DFT results

orthorhombic ZrMo2O8 (zirconium molybdenum oxide) (Pmn2_1), uniaxial strain ε = -2% along [001]
functional: DFT-PBEsol
remark: doubtful: the cell isn't fully relaxed
theoretical smallest direct gap: 3.328 eV

Te2As2Se (R-3m)
functional: rev-vdW-DF2
theoretical smallest direct gap: 0.292 eV

tetragonal SnMg3O4 (tin magnesium oxide) (P-4m2)
functional: HSEsol+SOC
theoretical smallest direct gap: 0.438 eV

monoclinic Rb2InScS4 (rubidium indium scandium sulfide) (P2/m), lattice parameters set to Rb2YScS4 values
functional: optB88-vdW
theoretical smallest direct gap: 1.447 eV

tetragonal ordered CuGa0.5Al0.5S2 (I-4)
functional: PBEsol+U
theoretical smallest direct gap: 1.759 eV

monoclinic TeS2 (C2)
functional: HSE06+D3
theoretical smallest direct gap: 2.773 eV

rhombohedral Cs2Rb2BeAsP (R3m)
functional: DFT-r2SCAN
theoretical smallest direct gap: 1.365 eV

monoclinic Ag2HSeI (P2_1/m), lattice parameters set to K2HSeI values
functional: HISS
remark: doubtful: a control may not isolate what it is meant to, or may not be quite as described
theoretical smallest direct gap: 2.735 eV

tetragonal In2AlAsSb2 (I-4m2)
functional: TPSSh
theoretical smallest direct gap: 0.687 eV

orthorhombic Cd2TlPN4 (Pmn2_1)
functional: SOGGA11-X
theoretical smallest direct gap: 2.655 eV

cubic Cs2RbInF6 (cesium rubidium indium fluoride) (Fm-3m)
functional: DFT-HSE06
theoretical smallest direct gap: 7.915 eV

monoclinic ordered Ga0.5Al0.5N (C2/m), lattice parameters set to ScAlN2 values
functional: DFT-HSE06
theoretical smallest direct gap: 3.018 eV

cubic MgSe (magnesium selenide) (F-43m), lattice parameters set to MgPo values
functional: DFT-HSE06
theoretical smallest direct gap: 2.225 eV
experimental value: unstrained MgSe (zincblende, F-43m): band gap = 4.0 eV

tetragonal GeSi2 (I-4m2), under biaxial strain of -3% in the (001) plane
functional: DFT-HSE06
theoretical smallest direct gap: 1.335 eV

C40 CrSi2, under biaxial strain of -2% in the (0001) plane
functional: DD-r2SCANH
theoretical smallest direct gap: 1.167 eV
experimental value: unstrained CrSi2 (P6222): smallest direct gap = 0.67 eV (optical absorption)

trigonal SnH (tin hydride) (P-3m1)
functional: r2SCAN+rVV10
theoretical smallest direct gap: 0.383 eV

HCl (P63mc)
functional: DFT-HSE06
theoretical smallest direct gap: 7.011 eV

hexagonal Ba3BSbO3 (P6_3/mmc)
functional: DFT (LDA)
theoretical smallest direct gap: 1.653 eV

rutile GeO2, applied [001]–[100] shear of +1.8%
functional: GLLB-SC
remark: doubtful: the cell may not be fully relaxed
theoretical smallest direct gap: 3.657 eV
experimental value: unstrained GeO2 (rutile, P42/mnm): band gap = 4.6 eV

As3SbSe2Te4 (R3m)
functional: GW (G0W0@HSE06)
remark: doubtful
theoretical smallest direct gap: 0.399 eV

orthorhombic Al2BN2P (Imm2)
functional: HSE12s
theoretical smallest direct gap: 2.308 eV

orthorhombic Al3P2As (Imm2), at p = 2 GPa
functional: DFT-r2SCAN
theoretical smallest direct gap: 1.879 eV

monoclinic BaP3 (barium phosphide) (C2/m), under biaxial strain of +1% in the (100) plane
functional: r2SCAN50
theoretical smallest direct gap: 3.384 eV

trigonal Pd3PtAg2S6 (palladium platinum silver sulfide) (P-3m1), at p = 8 GPa
functional: DFT-HSE06
theoretical smallest direct gap: 1.170 eV